{"compound": "cerium tin oxide (CeSn3O8)", "space_group": "Pm-3m", "method": "optPBE-vdW", "remark": "doubtful: the gap is so narrow that the bands may be inverted", "average electron effective mass [m_e]": 0.15}
{"compound": "cesium indium telluride (CsInTe2)", "space_group": "C2", "method": "LDA", "average electron effective mass [m_e]": 0.93}
{"compound": "NaLi2BN2", "space_group": "I4/mmm", "method": "GGA-PBEsol", "average electron effective mass [m_e]": 0.49}
{"compound": "barium magnesium zinc selenide (Ba6MgZnSe8)", "space_group": "R32", "method": "r²SCAN", "average electron effective mass [m_e]": 0.85}
{"compound": "Ga2Al2P3Sb", "space_group": "C2", "method": "optB88-vdW", "remark": "doubtful", "average electron effective mass [m_e]": 0.21}
{"compound": "LiCu2SbS4", "space_group": "I-42m", "method": "r2SCAN+D4", "average electron effective mass [m_e]": 0.16}
{"compound": "BaCdB2O5", "space_group": "C2", "method": "SCAN+rVV10", "average electron effective mass [m_e]": 0.54}
{"compound": "Al3P2N", "space_group": "P-4m2", "method": "GGA-PBEsol", "average electron effective mass [m_e]": 0.35}
{"compound": "Al3PAs2", "space_group": "I-4m2", "method": "GGA-PBEsol", "remark": "doubtful", "average electron effective mass [m_e]": 0.32}
{"compound": "Li2TeI3Br3", "space_group": "Cm", "method": "MVS", "remark": "doubtful", "average electron effective mass [m_e]": 1.12}
{"compound": "BaSrLa4Mg2O10", "space_group": "I422", "method": "r²SCAN", "average electron effective mass [m_e]": 0.92}
{"compound": "Au2AsPSe8", "space_group": "P1", "method": "rVV10", "remark": "doubtful", "average electron effective mass [m_e]": 0.47}
{"compound": "Sr2Ca4TeSe2S3", "space_group": "C2", "method": "mTASK", "remark": "doubtful", "average electron effective mass [m_e]": 0.42}
{"compound": "HfPbGe2O8", "space_group": "P2/m", "method": "r²SCAN", "average electron effective mass [m_e]": 0.24}
{"compound": "Ti2PtS4Se2", "space_group": "C2/m", "method": "HSE06+D3(BJ)", "average electron effective mass [m_e]": 0.80}
{"compound": "francium rubidium tantalum oxide (FrRb2TaO4)", "space_group": "I-42m", "method": "r²SCAN", "average electron effective mass [m_e]": 0.46}
{"compound": "Na2InPS4", "space_group": "I-42m", "method": "GGA-PBEsol", "remark": "doubtful", "average electron effective mass [m_e]": 0.56}
{"compound": "SrMg2P2O8", "space_group": "R-3", "method": "r2SCAN+D4", "average electron effective mass [m_e]": 0.44}
{"compound": "Al6NP5", "space_group": "P3m1", "method": "HSE06", "average electron effective mass [m_e]": 0.29}
{"compound": "Zn5NiO6", "space_group": "C2/m", "method": "r2SCAN+rVV10", "average electron effective mass [m_e]": 0.24}
{"compound": "Bi3AsO4F4", "space_group": "P1", "method": "HSE06+D3(BJ)", "average electron effective mass [m_e]": 0.63}
{"compound": "HgZn2SSe2", "space_group": "P3m1", "method": "r2SCAN+D3(BJ)+SOC", "average electron effective mass [m_e]": 0.08}
{"compound": "magnesium indium aluminum sulfide (MgInAlS4)", "space_group": "I-4", "method": "HLE17", "average electron effective mass [m_e]": 0.41}
{"compound": "CdIn2Se2Te2", "space_group": "C2", "method": "SCAN+rVV10", "average electron effective mass [m_e]": 0.12}
{"compound": "Al3AsSb2", "space_group": "I-4m2", "method": "GGA-PBEsol", "average electron effective mass [m_e]": 0.13}
{"compound": "tin zinc selenide (SnZnSe2)", "space_group": "P63mc", "method": "r2SCAN+rVV10", "average electron effective mass [m_e]": 0.39}
{"compound": "CsRbTeSe", "space_group": "P3m1", "method": "r²SCAN", "average electron effective mass [m_e]": 0.34}
{"compound": "In2SiO5", "space_group": "Cmcm", "method": "r²SCAN", "average electron effective mass [m_e]": 0.29}
{"compound": "magnesium mercury zinc sulfide (MgHg2ZnS4)", "space_group": "R3m", "method": "optB88-vdW", "average electron effective mass [m_e]": 0.08}
{"compound": "Mo3Se3S2Te", "space_group": "P1", "method": "r2SCAN+rVV10", "remark": "doubtful", "average electron effective mass [m_e]": 0.72}
{"compound": "PoSe2", "space_group": "C2/m", "method": "SG4", "remark": "doubtful", "average electron effective mass [m_e]": 0.17}
{"compound": "HfZr2S6", "space_group": "C2/m", "method": "mBEEF", "remark": "doubtful", "average electron effective mass [m_e]": 0.71}